First-principles data

| Compound | Symmetry | Method | Mean atomic volume [Å³/atom] |
|---|---|---|---|
| MgBeSi2As4 | I-4, #82 | r²SCAN | 21.2 |